Calculated properties

| Crystal | Symmetry | Case | Functional | Remark | Result |
|---|---|---|---|---|---|
| interstitial O near the interface of HfO2/SiO2 on Si0.5Ge0.5(001) strained to Si | - | 0.8 Å into the amorphous SiO2 from interface 1, the upper (001) face of Si0.5Ge0.5 against SiO2, bonded to 2 Si at charge 0, bonded to 2 Si at charge -2, Fermi level at the VBM of Si0.5Ge0.5, against O2 molecules | HSE06 | one site in one model; includes a wider rearrangement of the stack; its rebonding leaves an atom further out short of a bond; not converged with the cell's size; its depth differs with its charge; not checked against measurements | E^f (q = -2) -0.95 eV |
| hydroxylated (001) surface of monoclinic HfO2 with 7.6 bridging OH groups per nm² | - | band of the antisymmetric Hf-O stretch of OH bonded to two Hf (3 modes per cell) at the reacting site before the step O-H* + (O)2HfCl2* → (O)3HfCl* + HCl (earlier: HfCl4 binds at O-H and loses Cl as HCl, then the grafted group loses Cl as HCl to another O-H; one surface proton had also moved), supercell cross-section 1.1 nm² | PBEsol | - | d_avg of the bonds involved in the stretching mode 2.144 angstrom |
| C | Fd-3m | Be on C's site next to Sn on C's site, charge -1, spin 1/2, about C3v symmetry, nucleus: Be with 6 C at 1.62 to 2.06 Å and 1 Sn at 1.96 Å, part of the defect and with the most spin | PBEsol on HSE06 geometries | - | isotropic hyperfine coupling constant for ⁹Be -34.1 MHz; ⁹Be dipolar HFC constant A_dip (A∥ = A_iso + 2A_dip) -3.85 MHz; ⁹Be quadrupole coupling constant 1.65 MHz; site spin magnetisation (Voronoi-cell integration) 0.198 electrons |
| NiSi | Pnma | Be on Ni's site | r2SCAN | - | q_Bader(Be) 1.49 e; μ(Be) 0 μB; relaxation volume ΔV_rel 0.4 Å3; minimum Be-Si distance 2.30 angstrom; minimum Be-Ni distance 2.56 angstrom |
| cubic Y2O3 | Ia-3, no. 206 | N at the O position paired with Si at the Y position, charge 0, C1 symmetry, local vibrational mode: the 4th highest of 4, mainly a stretch of O-Si | r2SCAN | its lab check passed, but had no case like this | harmonic frequency 680 1/cm; harmonic wavenumber after ¹⁴N → ¹⁵N isotopic substitution at the defect N atom 679 1/cm; harmonic LVM frequency ω with ³⁰Si instead of ²⁸Si as the defect Si atom 673 1/cm; harmonic LVM frequency with one ¹⁶O located 1.73 Å from the defect Si replaced by ¹⁸O 667 1/cm |
| non-crystalline Ga-Zn oxide of metal composition Ga:Zn = 1:2 | - | Ga atom (bonded to 4 O; 3.21 Å from the defect) at an O vacancy (charge +2; the missing O was bonded to 1 Ga and 2 Zn; nearest metals Zn at 2.0 Å, Ga at 2.0 Å, Zn at 2.2 Å, Ga at 3.2 Å and Zn at 3.2 Å) | LAK on r2SCAN geometries | such values missed their lab check; a learned potential made the glass; includes a lasting rearrangement of the glass | C_Q(⁷¹Ga) 16.3 MHz |
| hydrogen-passivated Si0.5Ge0.5(100)-2×1 surface with a single H bonded to every dimer atom | - | etch step (*Ge)2(*SiH)Ge• + FNO(g) → (*Ge)2(*SiH)GeF + NO(g) (the dangling bond taking F from FNO), supercell cross-section 1.22 nm² | r2SCAN+rVV10 | its k-points omit Γ, so the gap may be too wide; one random arrangement of the alloy | computed electronic gap of the starting thin slab model, counting surface states 0.89 eV; computed Eg (thin slab with surface states, after the step, any gaseous product desorbed) 1.65 eV |
| 4H-SiC | - | Mg at the Si position paired with a F interstitial defect, at a hexagonal (h) Si lattice site, total spin moment 1 μB in the -2 charge state and 0 μB in the -3 charge state | DD-r2SCAN | one charge is never the lowest (negative U); the pair isn't bound at some charges | offset ΔQ of the potential energy curve minima for charge states -2 and -3 1.37 amu^½ Å; largest atomic displacement between the -2 and -3 charge states 0.18 angstrom |
| cleavage of the Ge–Ge bond in the Ge cluster model Ge(GeH3)2F-GeH3 by aqueous OH⁻ | - | 3 additional explicit H₂O, etchant at 1 mol L⁻¹, associative reaction path | LC-ωPBE-D3(BJ)/SMD//B3LYP-D4 | this method missed its lab check; ωB97M-V's barriers for Ge and SiGe are far above those from measured etch rates | Δ‡G at 25 °C (greatest increase from the reactants or any preceding local minimum) 101.5 kJ mol⁻¹; log10(k_Eyring/s⁻¹) per bond at 25 °C with 1 mol/L etchant -5.0 |
| H in place of one Si atom in the top plane of the Si-terminated IrSi(011) surface | - | axes b < a < c, H sits at the side of the vacancy, whose formation is included | rev-vdW-DF2 | this method missed its lab check on pure metals; reference state: a whole plane shifted sideways, so it may depend on the slab's size | ΔE_seg (this site minus the equivalent site at 4.5 Å depth) -1.06 eV |
| m-ZrO2 | - | Sn at the Zr position, total spin moment of 0 μB in the 0 charge state and 1 μB in the -1 charge state | DD-r2SCAN | one charge is never the lowest (negative U) | offset ΔQ of the potential energy curve minima for charge states 0 and -1 2.01 amu^½ Å; largest atomic displacement between the 0 and -1 charge states 0.22 angstrom |
| amorphous In-Zn oxide (In:Zn = 2:1) | - | O atom (of a hydroxyl; neighbours Zn at 2.13 Å (which has 5 O), In at 2.17 Å (6 O), In at 2.27 Å (6 O); H at 0.978 Å; 0.98 Å from the defect) at interstitial H (charge +1; as a hydroxyl; nearest metals Zn at 2.4 Å, In at 2.5 Å, Zn at 2.5 Å, In at 2.9 Å and Zn at 3.1 Å) | HSE06 ΔSCF on r2SCAN geometries | a learned potential made the glass; without the cell's charged background, about 0.2 eV higher per unit of positive charge | O 1s core-level binding energy shift relative to the O average in the defect-free film 1.28 eV |
| theta-Al2O3 | - | Al vacancy, Al site type: 4 × O at mean 1.77 Å, spin polarization 2 μB at q = -1 and 1 μB at q = -2, metastable minimum used for q = -2 | HISS | - | offset ΔQ of the potential energy curve minima for charge states -1 and -2 1.58 amu^½ Å; largest atomic displacement between the -1 and -2 charge states 0.16 angstrom |
| the reaction Al(Me-amd)(C2H5)2* → Al(Me-amd)(C2H5)* + C2H5* on Al-terminated NiAl(100) | - | Me-amd: N,N'-dimethylacetamidinate | r2SCAN+rVV10//rev-vdW-DF2 | this method puts whole depositions too far uphill; a bond is so stretched that an adsorbate may be little more than its pieces | energy of reaction with all species adsorbed separately -0.52 eV |
| Si(100)-(2×1), with one H on each dimer atom | - | reaction Si-H* + Cu(dmap)2 → Si-Cu(dmap)* + Hdmap (ligand exchange on a hydrogen-ended surface; dmap = 1-dimethylamino-2-propoxo), 1.18 nm² cell | RPBE//r2SCAN+rVV10 | not checked against measurements | adsorption energy of the reactant before it reacts (negative values mean binding) 0.49 eV; reaction energy from separated reactants to separated products 0.17 eV; reaction energy from separated reactants to separated products, best site found 0.35 eV; reaction energy from separated reactants to adsorbed products, before desorption 1.01 eV; desorption energy of the gaseous product -0.84 eV |
| additional N atom in a-Ta4N | - | in one cell, at the highest saddle of the easiest endless path, with nearby atoms Ta 2.02, Ta 2.12, Ta 2.15, Ta 2.33, Ta 2.33 Å away | r2SCAN | a learned potential made the glass; no mode is imaginary here, as the unstable one also moves the host | vibration frequency of the softest of the three nitrogen modes in a static host 156 1/cm; vibrational wavenumber of N in the frozen host (intermediate of three modes) 398 1/cm; highest of the three N vibrational frequencies with host atoms fixed 632 1/cm |
| gaseous Ti2(C8H14NO2)2(OiPr)6 in the saturated vapor over solid Ti2(C8H14NO2)2(OiPr)6 (C8H14NO2 has SMILES COCCN=C(C)C=C(C)[O-]) | - | molecular solid, space group P-1, 1 formula unit in the primitive cell, assumed isostructural with the zirconium analog | r2SCAN+rVV10//rev-vdW-DF2 | the same calculation in rev-vdW-DF2 missed its lab check on differences between like compounds; melting and decomposition are ignored; a very soft mode may overstate the entropy and pressure | mole fraction at the temperature giving a vapor pressure of 1 Torr 1.3e-08 |
| amorphous oxide with a metal composition of In:Ga:Zn = 2:1:2 | - | O atom (bonded to 2 In and 1 Zn; 2.79 Å from the defect) at an O vacancy with one H 2.1 Å away (charge -1; as H on metal; the missing O was bonded to 3 In and 1 Zn; the metals nearest to the vacant site are Zn at 1.7 Å, In at 1.7 Å, In at 2.1 Å, In at 2.6 Å and Zn at 3.6 Å) | HSE06 on r2SCAN geometries | such values missed their lab check; a learned potential made the glass; it may ionize in a larger cell; metals trap two of the electrons, and in HSE06 such forms are almost never as stable as charge +1 | NQCC C_Q for ¹⁷O 3.07 MHz |
| pristine Al(110) after an uptake of 26.7 F atoms nm⁻² | - | recoil ejection of F from the surface, F knocked outward at 0° to the surface normal, no atom higher, 2 F-Al bonds to the substrate, 0.90 nm² supercell at 0 K | r2SCAN molecular dynamics | not checked against measurements | estimated final outward KE of ejected F following a recoil of 9.202 eV 0.33 eV; estimated final outward KE of ejected F following a recoil of 11.32 eV 2.71 eV |
| TaN | Fm-3m | free-standing 1.76 nm thick (100) film, 8 atomic layers, 300 K, current along [001] | RPBE on rescaled r2SCAN geometries | not checked against measurements | conductance per unit width in the ballistic limit (Fermi energy shifted by -0.2 eV) 21.5 G₀/nm; conductance per unit width in the ballistic limit (Fermi energy shifted by -0.1 eV) 22.0 G₀/nm; conductance per unit width in the ballistic limit (Fermi energy shifted by +0.1 eV) 22.4 G₀/nm; conductance per unit width in the ballistic limit (Fermi energy shifted by +0.2 eV) 22.1 G₀/nm |
| interstitial H in amorphous Sn-Zn oxide (Sn:Zn = 1:1) | - | mean over sites | HSE06 (relaxed in HSE06) | a learned potential made the glass; not checked against measurements; the RPA puts such levels lower in energy | (+1/-1) transition level below the conduction band minimum (only hydride configurations counted for charge -1) -1.04 eV |
| nickel silicide Ni3Si | Pm-3m, no. 221 | In diffusing by the vacancy mechanism, from substitutional In on the Ni sublattice plus an Ni vacancy, the most stable pair having In on an Si site | PBEsol on r2SCAN geometries | not checked against measurements; an upper bound; activation energies built on it missed their lab check | 3D migration barrier 1.31 eV; E_saddle,max (solute hops) − E_min (solute–vacancy pair) 0.43 eV |
| non-crystalline In-Ga oxide of metal composition In:Ga = 1:1 | - | O atom (bonded to 3 In and 1 Ga; 2.85 Å from the defect) at an O vacancy holding two H (charge 0; as two H on metals; the missing O was bonded to 3 Ga; nearest metals Ga at 1.6 Å, Ga at 2.1 Å, Ga at 2.4 Å, In at 3.3 Å and Ga at 3.4 Å) | LAK on r2SCAN geometries | such values missed their lab check; a learned potential made the glass; includes a lasting rearrangement of the glass | NQCC C_Q for ¹⁷O 2.64 MHz |
| pre-reactive complex for the protonolysis reaction TaH2F3 + H2 → TaH3F2 + HF in the gas phase | - | singlet spin state | ωB97X-D3(BJ) | - | interatomic distance R(Ta-F) for the bond cleaved during the reaction 1.88 angstrom; MBO(Ta–F) for the bond broken during the reaction 1.07; internuclear distance R(H-H) of the bond that undergoes scission 0.80 angstrom; Mayer bond order of the hydrogen–hydrogen bond that breaks during the reaction 0.70; Ta–H separation for the bond created by the reaction 2.10 angstrom; MBO(Ta–H) for the bond formed during the reaction 0.24 |